DFT results

Compound & System & Theory & Remark & Result \\
\hline
H_i in a-InGaZnO4 (quench rate 270 K/ps) & mean over samples & DD-PBE0 + transition-state theory with r²SCAN prefactors & a learned potential made the glass; the activation energy is too high, to judge by measurements & log10 defect diffusivity (cm²/s), 100 °C, EF at conduction band minimum, trapping at q = -1 -20.8 \\
interstitial H in amorphous In-Zn oxide (In:Zn = 2:1) & 168-atom sample no. 1 & r²SCAN + transition-state theory & a learned potential made the glass; the activation energy is too high, to judge by measurements & common logarithm of the defect's diffusion coefficient in cm² s⁻¹, charge state +1, 100 °C -15.8; common logarithm of the defect's diffusion coefficient in cm² s⁻¹, charge state +1, 200 °C -12.9; common logarithm of the defect's diffusion coefficient in cm² s⁻¹, charge state +1, 300 °C -11.0 \\